Simulation summary

## Si-H bond cleavage of cluster SiH(GeH3)2-H (SiGe model) by HF2⁻(aq) with NH4⁺(aq), associative reaction path, 1 M etchant as a preformed complex, 3 added explicit waters
LC-ωPBE-D3(BJ)/SMD//B3LYP-D4 results
remark: this method missed its lab check
Gibbs energy barrier at 25 °C (largest rise from the reactants or any minimum reached first): 85.5 kJ/mol
log10 of the Eyring rate per bond in s⁻¹ (25 °C, 1 mol/L of preassociated etchant): -2.2

## aqueous oxidation of the Si-H bond of Si(CH3)3-H (a cluster model of hydrogen-rich SiC or SiCO) by peracetic acid, microsolvated by 3 additional waters, 1 mol/L etchant, concerted oxidation
ωB97M-V/C-PCM//B3LYP-D4 results
remark: this method missed its lab check; B3LYP-D4 and ωB97M-V disagree, so the saddle may be misplaced; probably too high, as this functional overestimates saddles with a long O-O bond
Gibbs energy barrier at 25 °C (largest rise from the reactants or any minimum reached first): 135.4 kJ/mol
log10 of the Eyring rate per bond in s⁻¹ (25 °C, 1 mol/L of etchant): -10.9

## the aqueous cleavage of the Si-N bond of SiF3-NHBH2 (a cluster model of SiBN) by HF with H3O⁺, 3 further explicit waters, etchant at 1 mol/L, its parts already together, associative path
r2SCAN-D4/SMD//B3LYP-D4 results
remark: this method missed its lab check; ωB97M-V's Si-N barriers are far below those from measured etch rates
Gibbs energy barrier at 25 °C (largest rise from the reactants or any minimum reached first): 53.4 kJ/mol
log10 of the Eyring rate per bond in s⁻¹ (25 °C, 1 mol/L of preassociated etchant): 3.4

## splitting of the silicon model compound Si(OH)3-SiH2SiH3 at the Si-Si bond by the F⁻ anion in water, plus 3 explicit H2O, etchant conc. 1 M, proceeding associatively
ωB97M-V/C-PCM//B3LYP-D4 results
remark: this method missed its lab check
Gibbs energy barrier at 25 °C (largest rise from the reactants or any minimum reached first): 37.5 kJ/mol
log10 of the Eyring rate per bond in s⁻¹ (25 °C, 1 mol/L of etchant): 6.2

## splitting of the Si–Si bond of the SiGe model cluster Si(OH)3-Si(GeH3)3 on reaction with the F⁻ anion under aqueous conditions, plus 3 explicit H2O, etchant conc. 1 M, proceeding associatively
ωB97M-V/SMD//B3LYP-D4 results
remark: this method missed its lab check
Gibbs energy barrier at 25 °C (largest rise from the reactants or any minimum reached first): 40.4 kJ/mol
log10 of the Eyring rate per bond in s⁻¹ (25 °C, 1 mol/L of etchant): 5.7
log10 of the second-order Eyring rate constant per bond in L mol⁻¹ s⁻¹ (25 °C, dilute limit): 5.7

## Si-C cleavage by HF(aq) in Si(OH)3-CH2SiH3 (cluster model for SiC or SiCO), associative alternative to the lowest reaction path identified, at 1 M etchant with 6 more explicit waters
LC-ωPBE-D3(BJ)/SMD//B3LYP-D4 results
remark: this method missed its lab check
Gibbs energy barrier at 25 °C (largest rise from the reactants or any minimum reached first): 189.9 kJ/mol

## Si–O bond cleavage in Si(OSiH3)(OH)2-OH (SiO2 cluster model) by two HF molecules in aqueous solution, with 3 extra waters treated explicitly, 1 mol L⁻¹ preassembled etchant, via an associative path other than the lowest path identified
ωB97M-V/SMD//B3LYP-D4 results
remark: this method missed its lab check
Gibbs energy barrier at 25 °C (largest rise from the reactants or any minimum reached first): 63.5 kJ/mol

## aqueous cleavage of the Si-O bond of Si(OH)3-OB(OH)3⁻ (a cluster model of borosilicate glass) by water (helped by NH3), plus 3 explicit H2O, etchant conc. 1 M, proceeding associatively
ωB97M-V/SMD//B3LYP-D4 results
remark: this method missed its lab check
Gibbs energy barrier at 25 °C (largest rise from the reactants or any minimum reached first): 64.6 kJ/mol
log10 of the Eyring rate per bond in s⁻¹ (25 °C, 1 mol/L of etchant): 1.5
log10 of the second-order Eyring rate constant per bond in L mol⁻¹ s⁻¹ (25 °C, dilute limit): 1.5

## Si-H bond cleavage in Si(SiH3)3-H (Si cluster model) by aqueous F⁻, 6 extra explicit H2O, [etchant] = 1 M, direct, adduct-free alternative to the lowest pathway found
ωB97M-V/SMD//B3LYP-D4 results
remark: this method missed its lab check
Gibbs energy barrier at 25 °C (largest rise from the reactants or any minimum reached first): 120.9 kJ/mol

## the aqueous cleavage of the Si-N bond of Si(NH2)3-NH2 (a cluster model of silicon nitride) by water, 4 further explicit waters, in pure water, an alternative to the lowest path found, associative path
r2SCAN-D4/SMD//B3LYP-D4 results
remark: this method missed its lab check; ωB97M-V's Si-N barriers are far below those from measured etch rates
Gibbs energy barrier at 25 °C (largest rise from the reactants or any minimum reached first): 63.2 kJ/mol

## Si–C cleavage reaction Si(OH)2F–CH3 + F⁻ + NH4⁺ in water (cluster model of low-k OSG), associative reaction path, 1 M etchant as a preformed complex, 3 added explicit waters
r2SCAN-D4/SMD//B3LYP-D4 results
remark: this method missed its lab check
Gibbs energy barrier at 25 °C (largest rise from the reactants or any minimum reached first): 153.4 kJ/mol
log10 of the Eyring rate per bond in s⁻¹ (25 °C, 1 mol/L of preassociated etchant): -14.1

## the aqueous cleavage of the Si-Si bond of SiH(OH)-Si on an edge of a ten-atom cage cut from silicon and capped with H, as on a (100) face (a cluster model of silicon) by water (helped by NH3), 3 further explicit waters, etchant at 1 mol/L, direct path with no adduct
LC-ωPBE-D3(BJ)/SMD//B3LYP-D4 results
remark: this method missed its lab check
Gibbs energy barrier at 25 °C (largest rise from the reactants or any minimum reached first): 50.5 kJ/mol
log10 of the Eyring rate per bond in s⁻¹ (25 °C, 1 mol/L of etchant): 3.9